Computed values

rev-vdW-DF2 run on Pt3TeSe5 [P3m1, trigonal], Al_Pt (site 2 of 3), site fraction 1/12 finished: substitution energy = -1.32 eV
vdW-DF-cx run on HfZrCN [R3m, rhombohedral], Na_Hf, site fraction 1/7 (remark: doubtful: it includes the strain energy of another functional's geometry) finished: substitution energy = 4.35 eV
SevenNet-l3i5 (machine-learned potential) run on TaMo3S8 [P-6m2, hexagonal], As_S (site 4 of 4), site fraction 1/24 (remark: doubtful: it includes the strain energy of another functional's geometry) finished: substitution energy = 1.26 eV
LDA run on TiNb3Mo2C3 [P3m1, trigonal], titanium-site vanadium, site fraction 1/4 (remark: doubtful: it includes the strain energy of another functional's geometry) finished: substitution energy = 0.45 eV
optB88-vdW run on IrSbS [Pmn2_1, orthorhombic], B_S, site fraction 1/8 (remark: doubtful: it includes the strain energy of another functional's geometry) finished: substitution energy = 3.18 eV
LDA run on SnGe4STe4 [Cm, monoclinic], Bi_Te (site 4 of 4), site fraction 1/12 finished: substitution energy = 0.78 eV
AM05 run on Ni4GeSi [Pmn21], Al substituting for Si, 1 in 4 (remark: doubtful: it includes the strain energy of another functional's geometry) finished: substitution energy = 0.23 eV
r2SCAN run on ScYN2 [P3m1, trigonal], Cd_Sc (site 2 of 3), site fraction 1/9 (remark: doubtful: it includes the strain energy of another functional's geometry) finished: substitution energy = 6.18 eV
r2SCAN run on Sn2S3Se [Imm2, orthorhombic], As_Se, site fraction 1/4 finished: substitution energy = 1.73 eV
LDA run on InGaSSe [R3m, rhombohedral], Zn_In, site fraction 1/7 (remark: doubtful: it includes the strain energy of another functional's geometry) finished: substitution energy = 0.60 eV
MACE-MPA-0 (machine-learned potential) run on Sn2Ge3Si3 [P1], Bi substituting for Sn (next to 3 Si and 1 Sn), 1 in 8 finished: substitution energy = 0.57 eV
PET-OMat-S+D3(BJ) (machine-learned potential) run on WMoS3Te [P3m1, trigonal], N_S (site 3 of 3), site fraction 1/12 finished: substitution energy = 1.91 eV
PBEsol run on alpha-Si3N4 [P31c, trigonal], O_N (site 4 of 4), site fraction 1/16 finished: substitution energy = 1.19 eV
MACE-MPA-0 (machine-learned potential) run on GeSi2N4 [P21/m], C substituting for N (site 2 of 4), 1 in 16 finished: substitution energy = 2.76 eV
PET-OMat-S (machine-learned potential) run on GeBi2Se4 [R3m, rhombohedral], Li_Ge, site fraction 1/4 (remark: doubtful: it includes the strain energy of another functional's geometry) finished: substitution energy = -1.28 eV
MACE-MPA-0 (machine-learned potential) run on TiS2, In substituting for Ti in a sheet, 1 in 12 finished: substitution energy = 3.64 eV
PBEsol run on Hf3Ru3As2P [P3, trigonal], Sb_As (next to 3 Hf and 6 Ru), site fraction 1/6 finished: substitution energy = 1.15 eV
PBE run on 3C-SiC [F-43m, cubic], P_Si, site fraction 1/16 (remark: doubtful: it includes the strain energy of another functional's geometry) finished: substitution energy = 1.46 eV
RPBE+D3 run on InGaSe2 [R3m], P substituting for Se (next to 3 In), 1 in 14 (remark: doubtful: it includes the strain energy of another functional's geometry) finished: substitution energy = 1.60 eV
LDA run on HfSnO4 [P-3m1, trigonal], Cl_O (next to 3 Sn), site fraction 1/16 (remark: doubtful: it includes the strain energy of another functional's geometry) finished: substitution energy = 2.45 eV
rev-vdW-DF2 run on 4Hc-TaSe2, Cl_Se (site 2 of 4), site fraction 1/24 (remark: doubtful: it includes the strain energy of another functional's geometry) finished: substitution energy = -0.96 eV
PBE run on CdI2-type PtSe2, Cl_Se, site fraction 1/18 (remark: doubtful: it includes the strain energy of another functional's geometry) finished: substitution energy = 0.38 eV
PBEsol run on HZn2AsO5 [P-1], Si substituting for As, 1 in 4 finished: substitution energy = -2.43 eV
PBE run on Zr4AlPb [P-6m2, hexagonal], Hf_Zr (next to 2 Al, 3 Pb and 6 Zr), site fraction 1/24 (remark: doubtful: it includes the strain energy of another functional's geometry) finished: substitution energy = 0.29 eV